HISS run on Au2InAlSe4 (space group I-4), on the lattice of Ag2InAlSe4 finished: calculated min. direct gap = 0.805 eV
M06-SX run on rhombohedral MgCd2WO6 (space group #146) finished: calculated bandgap = 4.58 eV